DFT results

With r2SCAN meta-GGA, we obtain for the manganese aluminum (101) surface [I41/amd] (thickness t = 13.2 Å) (remark: doubtful: it includes the strain energy of another functional's geometry) a specific surface energy of 2.18 J/m^2.
Calculations on the Cu5Ge (100) surface [Cmmm] (thickness t = 7.3 Å) with PET-MAD-S 1.6 (machine-learned potential) yield a specific surface energy of 1.49 J/m^2.
With SevenNet-0 (machine-learned potential), we obtain for the vanadium nitride (110) surface [I41md] (thickness t = 6.6 Å) a specific surface energy of 2.17 J/m^2.
With HSE06 hybrid DFT, we obtain for the (010) surface of Cu2InSeS2 [Cc] (17.4 Å film) (remark: doubtful: it includes the strain energy of another functional's geometry) a specific surface energy of 0.48 J/m^2.